First-principles data

Q: What does DFT-PBEsol give for a (001)-oriented MnP-type NiSi surface (space group No. 62) (thickness t = 5.5 Å)?
A: The surface energy is 2.10 J/m2.

Q: What does DFT-PBE give for the (010) surface of RhSi (space group P21/c) (6.9 Å film)?
A: The work function is 4.62 eV.

Task: estimate the r2SCAN+D3(BJ)-ATM result for a neutral Cu vacancy in Cu2H (space group C2/m) (36-atom cell).
Answer: density of states within about 0.4 eV of the Fermi level 0.157 states/eV per atom

Q: What does DFT (LDA) give for a sheet of NbSe2 (space group P63/mmc) (1 layer)?
A: The density of states within about 0.2 eV of the Fermi level is 0.893 states/eV per atom.

Q: What does AM05 give for an antimony dopant on a silicon site (next to 7 Co, 5 Ge and 1 Si) in Co2GeSi (space group No. 4) (doped with 25% antimony)?
A: The calculated gap between filled and empty levels is 0.000 eV.

Q: What does rVV10 give for WMoO6 (space group No. 31)?
A: The volume is 12.9 Å³/atom.

Task: estimate the DFT-PBE result for a (100)-oriented InGa4As5 surface (space group No. 44) (thickness t = 8.3 Å).
Answer: mean distance to the nearest neighbour 2.498 Å, distance between the film's outermost nuclei 6.837 Å and shortest distance between two atoms 2.466 Å

Task: estimate the PBE+D3(BJ) result for Cl substituting for Se in beta-InSe (space group P63/mmc) (1 in 16) (remark: doubtful).
Answer: substitution energy 0.22 eV